DFT results

SnGe5 (Pmm2, No. 25), Sb_Ge (site 4 of 7), 1 in 20 by DFT-LDA (remark: doubtful: it includes the strain energy of another functional's geometry) → substitution energy 0.67 eV
cubic magnesium fluorozirconate, Bi_Zr, 1 in 4 by mBEEF (remark: doubtful: it includes the strain energy of another functional's geometry) → substitution energy 9.95 eV